Simulation summary

We ran HSE06 on r2SCAN geometries on the 24 In atoms in amorphous InGaZnO4 with a low mass density of 5.53 g cm⁻³ (defect-free, quenched sample 2) (remark: such values missed their lab check, which had only other elements; a learned potential made the glass) and found that its mean absolute C_Q(¹¹⁵In) (all sites) is 210 MHz, its average magnitude of C_Q(¹¹⁵In) for the 12 In atoms bonded to 5 O is 248 MHz and its average magnitude of C_Q(¹¹⁵In) for the 12 In atoms bonded to 6 O is 173 MHz. When MgNiGe [Pnma] is calculated with RPBE (remark: not checked against measurements), the (ħω_p,a)² is 12.0 eV², the squared Drude plasma frequency (ħω_p)² along b is 28.5 eV² and the squared Drude plasma frequency (ħω_p)² along c is 18.1 eV². We ran r2SCAN+rVV10 on the reaction (O)2AlMe* + H2O → (O)2Al(OH)* + CH4 (co-reactant's ligand exchange; following O-H* + AlMe3 → O-AlMe2* + CH4 and then O-H* + O-AlMe2* → (O)2AlMe* + CH4; the grafted Al is bonded to one Al, two O and one OH of the surface) on hydroxylated α-Al2O3(0001) surface (15.3 bridging OH nm⁻²) (1.37 nm² cell) (remark: not checked against measurements) and found that its energy of adsorption before reaction, with negative values for bound states is -0.68 eV, its overall reaction energy, from separated reactants to separated products is -0.96 eV, its reaction energy ΔE, separated reactants → separated products, at the most favorable site found is -1.42 eV, its energy of reaction from isolated reactants to adsorbed products, before any product desorbs is -1.13 eV and its product desorption energy is 0.17 eV. We ran harmonic transition-state theory on optB88-vdW//rev-vdW-DF2 on *Ti(C2H5)(CH3)Cl2 → *Ti(C2H4)(CH3)Cl2 + *H on Al3Ti(110) (Al-terminated) (remark: the same calculation in rev-vdW-DF2 missed its lab check on barriers; further bonds break past the saddle) and found that its log₁₀ of the forward rate constant kf (s⁻¹) at 200 °C is 2.8, its log₁₀ of the forward rate constant kf (s⁻¹) at 300 °C is 4.6, its log₁₀ of the forward rate constant kf (s⁻¹) at 400 °C is 5.9 and its base-10 logarithm of the per-site reverse rate constant in s⁻¹ at 300 °C and unit coverages is 7.0. We ran rev-vdW-DF2 on the O adatom on Ir(111) (the most weakly bound atom of an adsorbed layer of 10.3 O atoms/nm² (6 per cell), with the others left on the surface, most stable site) and found that its O local vibrational mode (LVM) frequency, lowest of three, host frozen is 392 cm⁻¹, its intermediate frequency among the three frozen-host vibrational modes of the oxygen atom is 404 cm⁻¹ and its highest of the three vibrational frequencies of O (host atoms fixed) is 510 cm⁻¹. When an N atom (in C2H6N; bonded to 2 C, and to 2 Ru of the surface) of the adsorbed product of the step Ti(NMe2)4 → Ti(NMe2)3* + NMe2* on clean Ru(0001) (coverage 0.99 per nm²) is calculated with RPBE ΔSCF on r2SCAN+rVV10 geometries (remark: its lab check passed, but had no case like this; the product may have lower forms), the N 1s core-level binding energy relative to EF (calibrated against one experimental peak) is 398.48 eV. When Si on As's site in zinc-blende GaAs [F-43m] (charge -1, Td symmetry, local vibrational mode: the only one, 3-fold degenerate) is calculated with DFT-r2SCAN, the harmonic wavenumber ν̃ is 394 cm⁻¹, the harmonic frequency calculated in the 64-atom host supercell with one k-point is 398 cm⁻¹ and the harmonic vibrational frequency with silicon-30 substituted for the defect's silicon-28 atom is 383 cm⁻¹. We ran transition-state theory on rev-vdW-DF2//r2SCAN+rVV10 on isopropoxodimethylaluminium adsorbed on pristine TiN(100) (1.16 nm² cell, gas at 10 Pa) (remark: not checked against measurements) and found that its log₁₀ of the equilibrium fractional surface coverage of the undissociated molecule at 250 °C, reactions excluded is 0.0.